Simulation summary

DFT-PBEsol run on rock-salt ZnO [Fm-3m], -1.5% uniaxial strain along [001] finished: strain-induced change in total energy = 1.179 meV/atom, uniaxial stress (+ tensile, − compressive) = -2.322 GPa
r²SCAN+D4 run on Zn4SeS2Te [Cm], +1.2% uniaxial strain along [100] finished: strain-induced change in total energy = 0.825 meV/atom, uniaxial stress (+ tensile, − compressive) = 0.990 GPa
PET-OMat-S (machine-learned potential) run on Ga3AlP2Sb2 [P3m1, trigonal], +2% uniaxial strain parallel to [11-20] finished: strain-induced change in total energy = 2.356 meV/atom, uniaxial stress (+ tensile, − compressive) = 1.510 GPa
DFT-PBEsol run on LiNbO2 [P63/mmc], -1% biaxial strain in the (10-10) plane finished: strain-induced change in total energy = 2.188 meV/atom, average in-plane stress (tensile positive) = -3.801 GPa
SevenNet-l3i5 (machine-learned potential) run on Mg2Cd4TeSSe4 [C2/m, monoclinic], biaxial ε_∥ = -1.5%, (001) plane finished: strain-induced change in total energy = 3.300 meV/atom, average in-plane stress (tensile positive) = -1.536 GPa
SevenNet-0 (machine-learned potential) run on EuGe2-type BaSi2, biaxial ε_∥ = +0.75%, (10-10) plane finished: strain-induced change in total energy = 0.248 meV/atom, average in-plane stress (tensile positive) = 0.207 GPa
DFT-r2SCAN run on Ag2CdSiS4 [Pmn2_1, orthorhombic], biaxial ε_∥ = +0.8%, (010) plane finished: strain-induced change in total energy = 0.648 meV/atom, average in-plane stress (tensile positive) = 0.583 GPa
DFT-r2SCAN run on SnGe4SSe4 [R3m, rhombohedral], [0001] axis strained by -3%, remaining dimensions unchanged finished: strain-induced change in total energy = 1.802 meV/atom, uniaxial stress (+ tensile, − compressive) = -0.883 GPa
SevenNet-l3i5 (machine-learned potential) run on Pt2NiAl3 [R3m], +0.5% biaxial strain in the (11-20) plane finished: strain-induced change in total energy = 0.065 meV/atom, average in-plane stress (tensile positive) = 0.107 GPa
DFT-PBEsol run on Al4PAs2Sb [R3m, rhombohedral], +2% uniaxial strain parallel to [0001] finished: strain-induced change in total energy = 3.477 meV/atom, uniaxial stress (+ tensile, − compressive) = 2.388 GPa
DFT-PBEsol run on RbBrF2 [R-3m], -1.5% biaxial strain in the (0001) plane finished: strain-induced change in total energy = 0.677 meV/atom, average in-plane stress (tensile positive) = -0.271 GPa
SevenNet-0 (machine-learned potential) run on Cs2RbMg3H9 [R-3m, rhombohedral], -2% uniaxial strain parallel to [11-20] finished: strain-induced change in total energy = 0.611 meV/atom, uniaxial stress (+ tensile, − compressive) = -0.602 GPa
DFT (LDA) run on In4Se5S [Cm, monoclinic], -1.2% uniaxial strain parallel to [010] finished: strain-induced change in total energy = 0.930 meV/atom, uniaxial stress (+ tensile, − compressive) = -1.060 GPa
DFT-PBEsol run on MgCd3SeTe3 [P3m1], -0.75% uniaxial strain along [11-20] finished: strain-induced change in total energy = 0.216 meV/atom, uniaxial stress (+ tensile, − compressive) = -0.284 GPa
BEEF-vdW run on In2SbGaAlAs5 [Cm], +4.5% uniaxial strain along [001], other dimensions held finished: strain-induced change in total energy = 12.47 meV/atom, uniaxial stress (+ tensile, − compressive) = 3.113 GPa
MEAM (force field) run on NiCu2 [I4/mmm, tetragonal], -1.6% uniaxial strain parallel to [110] finished: strain-induced change in total energy = 0.874 meV/atom, uniaxial stress (+ tensile, − compressive) = -1.495 GPa
MACE-MPA-0+D3(BJ) (machine-learned potential) run on Ga2Al3As3Sb2 [Imm2, orthorhombic], biaxial ε_∥ = +1.5%, (001) plane finished: strain-induced change in total energy = 2.384 meV/atom, average in-plane stress (tensile positive) = 1.003 GPa
DFT-PBEsol run on CdIn2GeSbAs3 [Cm, monoclinic], [010] axis strained by +1.5%, remaining dimensions unchanged finished: strain-induced change in total energy = 1.771 meV/atom, uniaxial stress (+ tensile, − compressive) = 1.332 GPa
N12 run on Ga2BN2P [Imm2], +2% uniaxial strain along [001], other dimensions held finished: strain-induced change in total energy = 4.179 meV/atom, uniaxial stress (+ tensile, − compressive) = 6.067 GPa
DFT-PBEsol run on Cd2HgZnSe4 [Cm, monoclinic], biaxial ε_∥ = -0.8%, (001) plane finished: strain-induced change in total energy = 0.684 meV/atom, average in-plane stress (tensile positive) = -0.514 GPa
MACE-MPA-0 (machine-learned potential) run on Ga2Al3P3As2 [R3m, rhombohedral], biaxial ε_∥ = -0.5%, (0001) plane finished: strain-induced change in total energy = 0.613 meV/atom, average in-plane stress (tensile positive) = -0.904 GPa
DFT-r2SCAN run on AlBAs2 [P-4m2], +1.6% uniaxial strain along [001], other dimensions held finished: strain-induced change in total energy = 2.827 meV/atom, uniaxial stress (+ tensile, − compressive) = 3.116 GPa
PET-OMAD-S (machine-learned potential) run on MgS2 [Pa-3, cubic], biaxial ε_∥ = -1%, (001) plane finished: strain-induced change in total energy = 1.514 meV/atom, average in-plane stress (tensile positive) = -1.338 GPa
DFT-r2SCAN run on InGaZnO4 [R3m, rhombohedral], ε_biax = -3% in the (11-20) plane, all other strains zero finished: strain-induced change in total energy = 28.75 meV/atom, average in-plane stress (tensile positive) = -13.62 GPa
DFT-r2SCAN run on Ba3MoO6 [C2/m, monoclinic], biaxial ε_∥ = +0.75%, (001) plane finished: strain-induced change in total energy = 0.634 meV/atom, average in-plane stress (tensile positive) = 0.791 GPa
MACE-MPA-0 (machine-learned potential) run on Nb2Ni [I4/mcm, tetragonal], biaxial ε_∥ = +0.8%, (100) plane finished: strain-induced change in total energy = 1.229 meV/atom, average in-plane stress (tensile positive) = 1.514 GPa
PET-OMat-S (machine-learned potential) run on 4H-SiC, ε_biax = -3.6% in the (0001) plane, all other strains zero finished: strain-induced change in total energy = 54.28 meV/atom, average in-plane stress (tensile positive) = -24.74 GPa
DFT-r2SCAN run on NaScAg2Cl6 [R3, rhombohedral], biaxial ε_∥ = +0.75%, (0001) plane finished: strain-induced change in total energy = 0.390 meV/atom, average in-plane stress (tensile positive) = 0.351 GPa
r²SCAN+D3(BJ) run on Sb2Se2Te [R3m, rhombohedral], [1-100] axis strained by +2.4%, remaining dimensions unchanged finished: strain-induced change in total energy = 4.296 meV/atom, uniaxial stress (+ tensile, − compressive) = 1.935 GPa
MS1 run on Ruddlesden-Popper Ba2SnO4, [100] axis strained by +4.5%, remaining dimensions unchanged finished: strain-induced change in total energy = 15.44 meV/atom, uniaxial stress (+ tensile, − compressive) = 6.769 GPa
optB88-vdW run on MgZnO2 [P4/mmm, tetragonal], -1.5% uniaxial strain parallel to [110] finished: strain-induced change in total energy = 1.610 meV/atom, uniaxial stress (+ tensile, − compressive) = -3.635 GPa
MACE-MPA-0+D3(BJ) (machine-learned potential) run on ScZrTaO6 [P4_2nm, tetragonal], biaxial ε_∥ = -2.4%, (001) plane finished: strain-induced change in total energy = 15.69 meV/atom, average in-plane stress (tensile positive) = -8.644 GPa